Calculated properties

amorphous In-Ga-Zn oxide (In:Ga:Zn = 5:1:3), Zn atom (bonded to 5 O; 3.35 Å from the defect) at interstitial H (charge -1; as H on metal; nearest metals In at 1.8 Å, In at 2.1 Å, Zn at 2.3 Å, In at 3.2 Å and In at 3.3 Å); r2SCAN (remark: not checked against measurements; a learned potential made the glass; usually not the lowest form at this charge; includes a lasting rearrangement of the glass; without the cell's charged background, about 0.2 eV higher per unit of positive charge; with the core hole its sign may differ); Zn 1s BE shift (initial state only) vs. mean Zn BE of the defect-free film -0.23 eV; initial-state Zn 1s core-level binding energy shift relative to the same atom in the defect-free structure -0.11 eV
amorphous In-Zn oxide (In:Zn = 1:1), Zn atom (bonded to 4 O; 2.51 Å from the defect) at interstitial H (charge +1; as a hydroxyl; nearest metals In at 2.3 Å, Zn at 2.5 Å, In at 2.6 Å, In at 2.6 Å and In at 2.9 Å); r2SCAN (remark: not checked against measurements; a learned potential made the glass; without the cell's charged background, about 0.2 eV higher per unit of positive charge; with the core hole its sign may differ); Zn 1s BE shift (initial state only) vs. mean Zn BE of the defect-free film 0.38 eV; initial-state Zn 1s core-level binding energy shift relative to the same atom in the defect-free structure 0.17 eV
a-InGaZnO₄ (cooling rate 270 K/ps), Zn atom (bonded to 4 O; 3.85 Å from the defect) at interstitial H (charge -1; as H on metal; nearest metals Ga at 1.7 Å, Ga at 1.8 Å, Ga at 2.5 Å, In at 2.8 Å and Ga at 3.2 Å); r2SCAN (remark: not checked against measurements; a learned potential made the glass; usually not the lowest form at this charge; includes a lasting rearrangement of the glass; without the cell's charged background, about 0.2 eV higher per unit of positive charge; with the core hole its sign may differ); Zn 1s BE shift (initial state only) vs. mean Zn BE of the defect-free film -0.14 eV; initial-state Zn 1s core-level binding energy shift relative to the same atom in the defect-free structure -0.20 eV
indium zinc oxide (amorphous, 1 In per 5 Zn), Zn atom (bonded to 4 O; 3.82 Å from the defect) at an O vacancy (charge 0; the missing O was bonded to 3 In; nearest metals In at 1.8 Å, In at 1.9 Å, In at 2.3 Å, Zn at 3.1 Å and Zn at 3.2 Å); r2SCAN (remark: not checked against measurements; a learned potential made the glass; with the core hole its sign may differ); Zn 1s BE shift (initial state only) vs. mean Zn BE of the defect-free film 0.04 eV; initial-state Zn 1s core-level binding energy shift relative to the same atom in the defect-free structure 0.07 eV
amorphous In-Ga-Zn-O (In:Ga:Zn = 1:1:4), Zn atom (bonded to 4 O; 2.65 Å from the defect) at interstitial H (charge -1; as H on metal; nearest metals Zn at 1.6 Å, Zn at 2.0 Å, Zn at 2.5 Å, Zn at 2.7 Å and Zn at 3.1 Å); r2SCAN (remark: not checked against measurements; a learned potential made the glass; usually not the lowest form at this charge; without the cell's charged background, about 0.2 eV higher per unit of positive charge; with the core hole its sign may differ); Zn 1s BE shift (initial state only) vs. mean Zn BE of the defect-free film -0.37 eV; initial-state Zn 1s core-level binding energy shift relative to the same atom in the defect-free structure 0.00 eV
indium zinc oxide (amorphous, 1 In per 3 Zn), Zn atom (bonded to 4 O; 3.99 Å from the defect) at an O vacancy holding two H (charge 0; as two H on metals; the missing O was bonded to 1 In and 3 Zn; nearest metals Zn at 2.1 Å, Zn at 2.1 Å, Zn at 2.3 Å, In at 2.3 Å and Zn at 3.2 Å); r2SCAN (remark: not checked against measurements; a learned potential made the glass; with the core hole its sign may differ); Zn 1s BE shift (initial state only) vs. mean Zn BE of the defect-free film 0.06 eV; initial-state Zn 1s core-level binding energy shift relative to the same atom in the defect-free structure 0.01 eV
gallium zinc oxide (amorphous, 1 Ga per 2 Zn), Zn atom (bonded to 4 O; 2.15 Å from the defect) at an O vacancy (charge +2; the missing O was bonded to 2 Ga and 2 Zn; nearest metals Zn at 1.6 Å, Zn at 2.1 Å, Ga at 2.4 Å, Ga at 2.9 Å and Zn at 3.1 Å); r2SCAN (remark: not checked against measurements; a learned potential made the glass; includes a lasting rearrangement of the glass; without the cell's charged background, about 0.2 eV higher per unit of positive charge; with the core hole its sign may differ); Zn 1s BE shift (initial state only) vs. mean Zn BE of the defect-free film 0.22 eV; initial-state Zn 1s core-level binding energy shift relative to the same atom in the defect-free structure -0.11 eV
amorphous In-Ga-Zn oxide (In:Ga:Zn = 4:2:3), Zn atom (bonded to 4 O; 3.86 Å from the defect) at an O vacancy (charge +2; the missing O was bonded to 2 In and 2 Zn; nearest metals In at 2.2 Å, Zn at 2.3 Å, Zn at 2.4 Å, In at 2.5 Å and In at 3.4 Å); r2SCAN (remark: not checked against measurements; a learned potential made the glass; without the cell's charged background, about 0.2 eV higher per unit of positive charge; with the core hole its sign may differ); Zn 1s BE shift (initial state only) vs. mean Zn BE of the defect-free film 0.26 eV; initial-state Zn 1s core-level binding energy shift relative to the same atom in the defect-free structure 0.15 eV
amorphous In-Ga-Zn oxide (In:Ga:Zn = 1:1:2), Zn atom (bonded to 4 O; 3.10 Å from the defect) at interstitial H (charge -1; as a hydroxyl; nearest metals Ga at 2.5 Å, In at 2.7 Å, Ga at 2.8 Å, In at 3.0 Å and Zn at 3.1 Å); r2SCAN (remark: not checked against measurements; a learned potential made the glass; the structure isn't a minimum in HSE06; metals trap two of the electrons, and in HSE06 such forms are almost never as stable as charge +1; includes a lasting rearrangement of the glass; without the cell's charged background, about 0.2 eV higher per unit of positive charge; with the core hole its sign may differ); Zn 1s BE shift (initial state only) vs. mean Zn BE of the defect-free film 0.20 eV; initial-state Zn 1s core-level binding energy shift relative to the same atom in the defect-free structure 0.32 eV
amorphous In-Ga-Zn-O (In:Ga:Zn = 2:1:1), Zn atom (bonded to 4 O; 2.30 Å from the defect) at interstitial H (charge -1; as H on metal; nearest metals In at 1.8 Å, Zn at 1.9 Å, Zn at 1.9 Å, Zn at 2.3 Å and Ga at 3.2 Å); r2SCAN (remark: not checked against measurements; a learned potential made the glass; usually not the lowest form at this charge; without the cell's charged background, about 0.2 eV higher per unit of positive charge; with the core hole its sign may differ); Zn 1s BE shift (initial state only) vs. mean Zn BE of the defect-free film -0.63 eV; initial-state Zn 1s core-level binding energy shift relative to the same atom in the defect-free structure -0.17 eV
amorphous In-Zn oxide (In:Zn = 1:2), Zn atom (bonded to 3 O; to 4 O without the defect; 2.44 Å from the defect) at an O vacancy (charge 0; the missing O was bonded to 1 In and 3 Zn; nearest metals In at 1.3 Å, Zn at 1.7 Å, Zn at 2.4 Å, Zn at 2.6 Å and Zn at 3.5 Å); r2SCAN (remark: not checked against measurements; a learned potential made the glass; with the core hole its sign may differ); Zn 1s BE shift (initial state only) vs. mean Zn BE of the defect-free film 0.83 eV; initial-state Zn 1s core-level binding energy shift relative to the same atom in the defect-free structure 0.78 eV
amorphous In-Ga-Zn oxide (In:Ga:Zn = 5:1:6), Zn atom (bonded to 4 O; 2.78 Å from the defect) at an O vacancy (charge +2; the missing O was bonded to 1 In, 1 Ga and 2 Zn; nearest metals Zn at 2.0 Å, Ga at 2.1 Å, In at 2.3 Å, Zn at 2.8 Å and Zn at 3.0 Å); r2SCAN (remark: not checked against measurements; a learned potential made the glass; without the cell's charged background, about 0.2 eV higher per unit of positive charge; with the core hole its sign may differ); Zn 1s BE shift (initial state only) vs. mean Zn BE of the defect-free film 0.20 eV; initial-state Zn 1s core-level binding energy shift relative to the same atom in the defect-free structure 0.07 eV
amorphous In-Ga-Zn-O (In:Ga:Zn = 1:2:1), Zn atom (bonded to 4 O; 3.93 Å from the defect) at interstitial H (charge -1; as a hydroxyl; nearest metals Ga at 2.5 Å, Ga at 2.6 Å, Ga at 2.6 Å, Ga at 2.6 Å and In at 2.6 Å); r2SCAN (remark: not checked against measurements; a learned potential made the glass; metals trap two of the electrons, and in HSE06 such forms are almost never as stable as charge +1; without the cell's charged background, about 0.2 eV higher per unit of positive charge; with the core hole its sign may differ); Zn 1s BE shift (initial state only) vs. mean Zn BE of the defect-free film -0.12 eV; initial-state Zn 1s core-level binding energy shift relative to the same atom in the defect-free structure 0.09 eV
amorphous In-Ga-Zn-O (In:Ga:Zn = 1:3:6), Zn atom (bonded to 5 O; 3.66 Å from the defect) at interstitial H (charge -1; as H on metal; nearest metals Zn at 1.7 Å, Zn at 1.7 Å, Ga at 2.6 Å, Zn at 2.7 Å and Ga at 3.0 Å); r2SCAN (remark: not checked against measurements; a learned potential made the glass; usually not the lowest form at this charge; without the cell's charged background, about 0.2 eV higher per unit of positive charge; with the core hole its sign may differ); Zn 1s BE shift (initial state only) vs. mean Zn BE of the defect-free film 0.12 eV; initial-state Zn 1s core-level binding energy shift relative to the same atom in the defect-free structure -0.13 eV
amorphous In-Ga-Zn-O (In:Ga:Zn = 2:1:2), Zn atom (bonded to 4 O; 3.81 Å from the defect) at an O vacancy holding one H (charge -1; as H on metal; the missing O was bonded to 2 Ga and 1 Zn; nearest metals Zn at 1.7 Å, Ga at 1.8 Å, Ga at 2.6 Å, Zn at 2.9 Å and In at 3.2 Å); r2SCAN (remark: not checked against measurements; a learned potential made the glass; it may ionize in a larger cell; metals trap two of the electrons, and in HSE06 such forms are almost never as stable as charge +1; includes a lasting rearrangement of the glass; without the cell's charged background, about 0.2 eV higher per unit of positive charge; with the core hole its sign may differ); Zn 1s BE shift (initial state only) vs. mean Zn BE of the defect-free film 0.49 eV; initial-state Zn 1s core-level binding energy shift relative to the same atom in the defect-free structure 0.28 eV
amorphous In-Ga-Zn-O (In:Ga:Zn = 1:3:2), Zn atom (bonded to 4 O; 3.16 Å from the defect) at an O vacancy holding two H (charge 0; as two H on metals; the missing O was bonded to 2 Ga and 1 Zn; nearest metals Ga at 1.9 Å, Ga at 2.0 Å, Zn at 2.2 Å, Ga at 3.1 Å and Ga at 3.2 Å); r2SCAN (remark: not checked against measurements; a learned potential made the glass; with the core hole its sign may differ); Zn 1s BE shift (initial state only) vs. mean Zn BE of the defect-free film 0.13 eV; initial-state Zn 1s core-level binding energy shift relative to the same atom in the defect-free structure -0.10 eV